Relaxed structures from a DFT study of the etch step (*O)2SiF2 + Cl(g) → (*O)SiClF2 + *O• (Cl• breaking the Si-O back bond, from the Si side) on amorphous SiO2 with 4.1 F per nm²

They can include metastable forms and reference structures, such as a clean host or a free molecule. Learned potentials proposed many of the starting structures, and made any amorphous part.

A slab (ClF6H6O54Si29, net moment 1 μB), relaxed in r2SCAN+rVV10 with the first 34 atoms held:
96
Lattice="12.0481 0 0 -0.1842 12.0409 0 0 0 25" pbc="T T F"
H 6.495 8.504 6
H 1.397 2.37 6.221
H 5.891 4.253 6.189
H 11.44 11.547 6.235
O 0.269 11.591 6.618
O 0.771 2.226 6.933
O 8.161 3.645 7.092
H 10.633 4.226 7.212
Si 6.606 3.958 7.436
Si 6.571 8.685 7.449
Si 0.771 0.764 7.654
O 7.192 10.182 7.744
H 2.94 4.14 7.884
Si 9.444 3.98 8.027
O 5.941 2.668 8.148
O 7.549 7.546 8.092
O 5.076 8.57 8.086
O 2.237 0.405 8.21
O 6.488 5.182 8.481
O 9.145 0.083 8.704
O 11.695 0.874 8.784
O 9.067 5.368 8.81
O 3.884 10.753 8.875
O 9.703 2.679 8.951
Si 7.654 6.183 8.968
Si 7.948 10.878 9.001
Si 3.326 0.06 9.347
Si 10.2 1.178 9.301
Si 4.285 9.267 9.312
O 8.806 9.659 9.647
O 2.968 8.441 9.835
O 6.863 11.426 10.101
O 5.329 9.28 10.562
O 2.308 11.819 10.685
Si 3.013 4.297 9.329
O 3.011 5.892 9.466
O 4.47 1.164 9.659
Si 5.359 2.515 9.661
O 4.383 3.747 9.988
O 1.804 3.59 10.147
O 7.31 6.457 10.52
Si 2.849 7.023 10.576
O 6.537 2.619 10.782
O 10.346 1.099 10.902
Si 9.183 9.481 11.222
O 1.405 6.793 11.283
O 10.66 10.025 11.5
O 11.737 3.281 11.551
O 4.129 7.035 11.585
Si 1.306 3.313 11.667
O 9.009 7.964 11.737
Si 7.101 11.494 11.709
O 9.044 3.182 11.753
Si 10.458 2.37 11.911
Si 4.972 8.397 11.921
Si 7.611 2.443 11.977
Si 7.667 7.082 11.958
Si 2 0.288 12.134
O 7.957 0.868 12.058
O 8.145 10.348 12.099
O 1.962 1.921 12.212
O 0.313 11.819 12.347
O 6.407 7.951 12.521
O 1.713 4.576 12.632
Si 1.179 6.115 12.744
O 5.846 11.356 12.729
Si 11.408 10.614 12.804
O 3.998 9.258 12.876
O 7.992 5.928 13.031
O 11.709 6.099 13.343
O 0.23 9.361 13.34
O 2.738 11.608 13.257
O 10.722 1.835 13.401
O 7.092 2.81 13.471
O 1.92 7.184 13.731
O 10.36 11.262 13.876
Si 3.353 10.277 13.961
Si 1.13 8.48 14.36
Si 5.895 11.38 14.373
Si 10.267 0.718 14.462
F 9.201 4.204 14.51
Si 8.548 5.639 14.506
Si 7.372 1.922 14.814
O 6.189 0.835 14.932
O 8.742 1.063 14.852
Si 11.305 6.481 14.886
O 9.708 6.672 14.948
O 2.269 9.493 14.883
F 7.117 10.515 14.852
O 4.54 10.746 14.94
O 0.054 7.808 15.383
F 7.373 5.702 15.529
F 11.146 0.866 15.753
F 11.736 5.287 15.821
F 7.283 2.874 16.051
Cl 9.773 4.16 17.698

A slab (ClF6H6O54Si29, net moment 1 μB), relaxed in r2SCAN+rVV10 with the first 34 atoms held:
96
Lattice="12.0481 0 0 -0.1842 12.0409 0 0 0 25" pbc="T T F"
H 6.495 8.504 6
H 1.397 2.37 6.221
H 5.891 4.253 6.189
H 11.44 11.547 6.235
O 0.269 11.591 6.618
O 0.771 2.226 6.933
O 8.161 3.645 7.092
H 10.633 4.226 7.212
Si 6.606 3.958 7.436
Si 6.571 8.685 7.449
Si 0.771 0.764 7.654
O 7.192 10.182 7.744
H 2.94 4.14 7.884
Si 9.444 3.98 8.027
O 5.941 2.668 8.148
O 7.549 7.546 8.092
O 5.076 8.57 8.086
O 2.237 0.405 8.21
O 6.488 5.182 8.481
O 9.145 0.083 8.704
O 11.695 0.874 8.784
O 9.067 5.368 8.81
O 3.884 10.753 8.875
O 9.703 2.679 8.951
Si 7.654 6.183 8.968
Si 7.948 10.878 9.001
Si 3.326 0.06 9.347
Si 10.2 1.178 9.301
Si 4.285 9.267 9.312
O 8.806 9.659 9.647
O 2.968 8.441 9.835
O 6.863 11.426 10.101
O 5.329 9.28 10.562
O 2.308 11.819 10.685
Si 3.01 4.298 9.33
O 3.007 5.893 9.467
O 4.47 1.164 9.66
Si 5.358 2.516 9.66
O 4.38 3.748 9.987
O 1.802 3.592 10.149
O 7.313 6.455 10.52
Si 2.848 7.024 10.578
O 6.536 2.623 10.78
O 10.345 1.1 10.903
Si 9.187 9.482 11.222
O 1.405 6.795 11.288
O 10.664 10.029 11.496
O 11.736 3.281 11.555
O 4.13 7.033 11.585
Si 1.306 3.316 11.669
O 9.011 7.966 11.737
Si 7.103 11.494 11.708
O 9.043 3.184 11.758
Si 10.456 2.37 11.914
Si 4.97 8.396 11.92
Si 7.608 2.446 11.978
Si 7.666 7.086 11.957
Si 2.008 0.291 12.137
O 7.951 0.871 12.058
O 8.151 10.352 12.098
O 1.964 1.923 12.212
O 0.326 11.812 12.361
O 6.409 7.96 12.513
O 1.712 4.578 12.635
O 5.849 11.347 12.728
Si 1.179 6.118 12.75
Si 11.409 10.611 12.806
O 3.981 9.268 12.852
O 7.984 5.932 13.034
O 0.219 9.351 13.343
O 2.76 11.625 13.262
O 10.716 1.835 13.404
O 11.71 6.101 13.352
O 7.086 2.813 13.471
O 1.923 7.188 13.734
O 10.356 11.261 13.872
Si 3.352 10.275 13.95
Si 1.129 8.479 14.364
Si 5.907 11.377 14.368
Si 10.255 0.714 14.46
Si 8.533 5.674 14.515
F 9.173 4.233 14.577
O 8.728 1.061 14.845
Si 7.36 1.922 14.812
O 6.172 0.836 14.924
Si 11.297 6.488 14.893
O 9.7 6.706 14.936
O 2.26 9.509 14.875
F 7.144 10.54 14.852
O 4.557 10.713 14.937
O 0.058 7.807 15.391
F 7.36 5.757 15.544
F 11.125 0.86 15.757
F 11.685 5.29 15.833
Cl 5.249 8.083 15.845
F 7.276 2.872 16.051

A slab (ClF6H6O54Si29, net moment 1 μB), relaxed in r2SCAN+rVV10 with the first 34 atoms held:
96
Lattice="12.0481 0 0 -0.1842 12.0409 0 0 0 25" pbc="T T F"
H 6.495 8.504 6
H 1.397 2.37 6.221
H 5.891 4.253 6.189
H 11.44 11.547 6.236
O 0.269 11.59 6.618
O 0.771 2.226 6.933
O 8.161 3.645 7.092
H 10.634 4.226 7.212
Si 6.606 3.958 7.436
Si 6.571 8.685 7.449
Si 0.771 0.764 7.654
O 7.192 10.182 7.744
H 2.94 4.14 7.884
Si 9.444 3.98 8.027
O 5.941 2.668 8.148
O 7.549 7.546 8.092
O 5.076 8.57 8.086
O 2.237 0.405 8.21
O 6.488 5.182 8.481
O 9.145 0.083 8.704
O 11.695 0.874 8.784
O 9.067 5.368 8.81
O 3.884 10.753 8.875
O 9.703 2.679 8.951
Si 7.654 6.183 8.968
Si 7.948 10.878 9
Si 3.326 0.06 9.346
Si 10.2 1.178 9.301
Si 4.285 9.267 9.312
O 8.806 9.659 9.647
O 2.968 8.441 9.835
O 6.863 11.426 10.101
O 5.329 9.28 10.562
O 2.308 11.819 10.685
Si 3.014 4.3 9.33
O 3.013 5.895 9.472
O 4.47 1.164 9.66
Si 5.36 2.516 9.663
O 4.383 3.749 9.987
O 1.806 3.598 10.152
O 7.3 6.469 10.508
Si 2.836 7.026 10.58
O 6.534 2.626 10.788
O 10.35 1.102 10.902
Si 9.17 9.466 11.229
O 1.384 6.794 11.273
O 11.727 3.293 11.536
O 10.656 9.983 11.523
O 4.108 7.047 11.599
O 9.049 3.205 11.743
Si 1.294 3.322 11.667
Si 7.108 11.511 11.709
O 8.977 7.953 11.758
Si 10.455 2.379 11.902
Si 4.955 8.407 11.925
O 7.976 0.883 12.041
Si 7.619 2.458 11.977
Si 7.624 7.079 11.959
Si 1.989 0.288 12.131
O 8.14 10.353 12.099
O 1.934 1.921 12.211
O 0.311 11.788 12.342
O 6.389 7.965 12.529
O 1.678 4.587 12.64
Si 1.155 6.132 12.744
O 5.856 11.404 12.738
Si 11.404 10.591 12.819
O 4.001 9.292 12.874
O 7.821 5.816 12.995
O 2.731 11.628 13.263
O 10.712 1.853 13.398
O 11.688 6.147 13.363
O 0.21 9.349 13.403
O 7.137 2.821 13.479
O 1.938 7.195 13.703
O 10.352 11.265 13.871
Si 3.362 10.304 13.966
Si 1.161 8.471 14.384
Si 5.901 11.426 14.381
Si 10.273 0.72 14.455
Si 7.399 1.948 14.826
O 8.755 1.065 14.864
Si 11.297 6.51 14.911
O 2.294 9.5 14.889
F 7.123 10.557 14.856
O 4.545 10.788 14.94
O 6.201 0.877 14.96
O 9.742 6.879 15.02
F 7.268 7.519 15.184
O 0.155 7.759 15.443
F 11.171 0.868 15.735
F 11.591 5.252 15.806
F 7.377 2.934 16.038
Si 8.565 7.281 16.033
F 8.281 6.102 17.024
Cl 9.02 8.937 17.069

A slab (ClF6H6O54Si29, net moment 1 μB), relaxed in r2SCAN+rVV10 with the first 34 atoms held:
96
Lattice="12.0481 0 0 -0.1842 12.0409 0 0 0 25" pbc="T T F"
H 6.495 8.504 6
H 1.397 2.37 6.221
H 5.891 4.253 6.189
H 11.44 11.547 6.235
O 0.269 11.591 6.618
O 0.771 2.226 6.933
O 8.161 3.645 7.092
H 10.633 4.226 7.212
Si 6.606 3.958 7.436
Si 6.571 8.685 7.449
Si 0.771 0.764 7.654
O 7.192 10.182 7.744
H 2.94 4.14 7.884
Si 9.444 3.98 8.027
O 5.941 2.668 8.148
O 7.549 7.546 8.092
O 5.076 8.57 8.086
O 2.237 0.405 8.21
O 6.488 5.182 8.481
O 9.145 0.083 8.704
O 11.695 0.874 8.784
O 9.067 5.368 8.81
O 3.884 10.753 8.875
O 9.703 2.679 8.951
Si 7.654 6.183 8.968
Si 7.948 10.878 9.001
Si 3.326 0.06 9.347
Si 10.2 1.178 9.301
Si 4.285 9.267 9.312
O 8.806 9.659 9.647
O 2.968 8.441 9.835
O 6.863 11.426 10.101
O 5.329 9.28 10.562
O 2.308 11.819 10.685
Si 3.014 4.294 9.33
O 2.998 5.888 9.479
O 4.469 1.166 9.661
Si 5.361 2.516 9.662
O 4.387 3.751 9.987
O 1.812 3.57 10.143
O 7.289 6.446 10.513
Si 2.834 7.026 10.581
O 6.539 2.623 10.783
O 10.358 1.103 10.903
Si 9.177 9.466 11.223
O 1.384 6.795 11.284
O 11.741 3.293 11.547
O 10.658 9.989 11.53
O 4.112 7.044 11.595
O 9.057 3.201 11.737
Si 1.309 3.308 11.663
O 8.994 7.939 11.687
Si 7.112 11.506 11.711
Si 10.463 2.38 11.903
Si 4.97 8.398 11.922
O 7.975 0.882 12.044
Si 7.625 2.459 11.971
Si 7.651 7.072 11.952
Si 1.991 0.274 12.136
O 8.141 10.344 12.097
O 1.938 1.907 12.217
O 0.318 11.771 12.362
O 6.404 7.947 12.525
O 1.726 4.575 12.619
Si 1.178 6.109 12.747
O 5.863 11.394 12.746
Si 11.394 10.585 12.837
O 4.022 9.272 12.89
O 7.967 5.864 13.025
O 2.742 11.61 13.257
O 10.711 1.857 13.402
O 11.73 6.066 13.415
O 0.179 9.333 13.434
O 7.136 2.834 13.469
O 1.94 7.188 13.709
O 10.345 11.274 13.881
Si 3.364 10.288 13.968
Si 1.149 8.456 14.393
Si 5.892 11.434 14.388
Si 10.264 0.728 14.459
F 8.83 8.495 14.458
Si 7.388 1.959 14.816
O 6.184 0.894 14.948
O 8.743 1.077 14.861
O 2.288 9.487 14.885
F 7.106 10.577 14.899
O 4.538 10.788 14.948
Si 11.491 6.324 15.016
O 9.931 6.353 15.389
Cl 6.934 6.458 15.437
O 0.161 7.723 15.463
Si 8.72 7.383 15.563
F 11.151 0.881 15.746
F 0.092 5.131 15.803
F 7.359 2.946 16.029
F 8.807 8.092 16.956

A slab (ClF6H6O54Si29, net moment 1 μB), relaxed in r2SCAN+rVV10 with the first 34 atoms held:
96
Lattice="12.0481 0 0 -0.1842 12.0409 0 0 0 25" pbc="T T F"
H 6.495 8.504 6
H 1.397 2.37 6.221
H 5.891 4.253 6.189
H 11.44 11.547 6.235
O 0.269 11.591 6.618
O 0.771 2.226 6.933
O 8.161 3.645 7.092
H 10.633 4.226 7.212
Si 6.606 3.958 7.436
Si 6.571 8.685 7.449
Si 0.771 0.764 7.654
O 7.192 10.182 7.744
H 2.94 4.14 7.884
Si 9.444 3.98 8.027
O 5.941 2.668 8.148
O 7.549 7.546 8.092
O 5.076 8.57 8.086
O 2.237 0.405 8.21
O 6.488 5.182 8.481
O 9.145 0.083 8.704
O 11.695 0.874 8.784
O 9.067 5.368 8.81
O 3.884 10.753 8.875
O 9.703 2.679 8.951
Si 7.654 6.183 8.968
Si 7.948 10.878 9.001
Si 3.326 0.06 9.347
Si 10.2 1.178 9.301
Si 4.285 9.267 9.312
O 8.806 9.659 9.647
O 2.968 8.441 9.835
O 6.863 11.426 10.101
O 5.329 9.28 10.562
O 2.308 11.819 10.685
Si 3.012 4.3 9.331
O 3.004 5.895 9.471
O 4.469 1.166 9.66
Si 5.36 2.517 9.664
O 4.383 3.751 9.985
O 1.806 3.597 10.155
O 7.299 6.472 10.506
Si 2.831 7.026 10.579
O 6.531 2.627 10.794
O 10.346 1.099 10.902
Si 9.177 9.463 11.226
O 1.38 6.797 11.276
O 11.724 3.289 11.534
O 10.664 9.979 11.521
O 4.105 7.043 11.596
O 9.047 3.201 11.747
Si 1.291 3.322 11.668
O 8.981 7.947 11.748
Si 7.111 11.505 11.709
Si 10.452 2.375 11.903
Si 4.948 8.405 11.921
O 7.967 0.882 12.048
Si 7.615 2.458 11.985
Si 7.624 7.085 11.955
Si 1.993 0.288 12.133
O 8.15 10.352 12.096
O 1.934 1.922 12.212
O 0.316 11.786 12.345
O 6.382 7.96 12.525
O 1.667 4.589 12.643
Si 1.151 6.136 12.749
O 5.861 11.377 12.736
Si 11.409 10.587 12.819
O 3.989 9.288 12.866
O 7.79 5.872 13.058
O 2.74 11.631 13.265
O 10.713 1.849 13.398
O 11.683 6.162 13.367
O 0.217 9.345 13.399
O 7.142 2.824 13.49
O 1.942 7.194 13.707
O 10.357 11.261 13.871
Si 3.365 10.303 13.964
Si 1.169 8.473 14.386
Si 5.911 11.408 14.38
Si 10.275 0.716 14.456
Si 7.395 1.936 14.831
O 6.197 0.864 14.943
O 8.756 1.057 14.861
Si 11.258 6.562 14.897
O 9.724 7.024 14.949
O 2.297 9.504 14.89
F 7.139 10.556 14.864
O 4.555 10.767 14.938
F 7.239 7.67 15.193
O 0.162 7.766 15.447
F 11.173 0.867 15.734
F 11.446 5.301 15.815
Si 8.456 7.023 15.937
F 7.357 2.891 16.064
F 8.073 5.556 16.321
Cl 8.842 8.069 17.607
